First-principles data

Calculations on bcc Mo Σ5 (001) twist grain boundary containing Ca (0.99 nm² per solute atom) with DFT-r2SCAN (remark: this method missed its lab check) yield an E$_{seg}$ at the most favorable segregation site, relative to a substitutional site in bulk Mo (negative if bound) of -1.15 eV.
Calculations on Sn at the coincidence boundary between Mo (110) and Ti (0001) (1 solute per 1.05 nm², 15:14 surface unit cell match, twist angle 0.4°, Ti strain 1.4% and -0.6%) with RPBE (remark: not checked against measurements; an idealized interface, with no sites tried inside the Ti; the partner has distorted; a lower, rearranged form isn't counted) yield an E$_{seg}$ at the most favorable segregation site, relative to a substitutional site in bulk Mo (negative if bound) of -0.59 eV.
Calculations on chromium at the coincidence-lattice interface of molybdenum (110) with the (0001) face of β-phase Si$_{3}$N$_{4}$ (substitution at the most open Mo site, coverage one solute per 1.05 nm², 15 and 2 surface cells matched, relative rotation 19.5°, Si$_{3}$N$_{4}$ strained 3.6% and 1.5%) with DFT-r2SCAN (remark: not checked against measurements; an idealized interface, with no sites tried inside the Si3N4) yield an E$_{seg}$ vs. substitutional solute in bulk Mo (E$_{seg}$ < 0: segregation favored) of -0.25 eV.
With DFT-r2SCAN, we obtain for Ga at the Mo(110)/α-quartz SiO$_{2}$(0001) coincidence interface with O-terminated SiO$_{2}$ (substitution at the most open Mo site, coverage one solute per 1.19 nm², 17 and 6 surface cells matched, relative rotation 4.7°, SiO$_{2}$ strained -0.9% and -4.3%) (remark: not checked against measurements; an idealized interface, with no sites tried inside the SiO2; the partner has distorted) an E$_{seg}$ vs. substitutional solute in bulk Mo (E$_{seg}$ < 0: segregation favored) of 0.01 eV.
With RPBE, we obtain for Cr at the coincidence interface of Mo(110) with Ta-terminated WC-type TaN(0001) (one solute atom per 1.05 nm², matched at 15:14 surface cells, rotated by 0.4°, TaN strained by 1.4% and -0.7%) (remark: not checked against measurements; an idealized interface, with no sites tried inside the TaN) an E$_{seg}$ at the most favorable segregation site, relative to a substitutional site in bulk Mo (negative if bound) of -0.02 eV.
Calculations on interfacial Ni in the Mo(110)/two-layer graphene coincidence supercell (1.12 nm² per solute atom, 16:22 coincidence of surface unit cells, 6.2° in-plane rotation, strain in graphene of -0.1% and -2.6%) with rev-vdW-DF2 (remark: not checked against measurements; an idealized interface, with no sites tried inside the graphene) yield an E$_{seg}$ at the most favorable segregation site, relative to a substitutional site in bulk Mo (negative if bound) of -0.88 eV.
Calculations on Zn at the coincidence interface of Mo(110) with Ru(0001) (one solute atom per 1.05 nm², matched at 15:16 surface cells, rotated by 24.7°, Ru strained by 3% and 0.9%) with DFT-r2SCAN (remark: not checked against measurements; an idealized interface, with no sites tried inside the Ru) yield an E$_{seg}$ at the most favorable segregation site, relative to a substitutional site in bulk Mo (negative if bound) of -0.49 eV.
Calculations on Zn at the coincidence interface of Mo(110) with Ti-terminated TiN(111) (substituting on the most open Mo site, one solute atom per 0.98 nm², matched at 14:13 surface cells, rotated by 0.8°, TiN strained by 0.2% and -2.7%) with DFT-r2SCAN (remark: not checked against measurements; an idealized interface, with no sites tried inside the TiN) yield an E$_{seg}$ vs. substitutional solute in bulk Mo (E$_{seg}$ < 0: segregation favored) of -0.15 eV.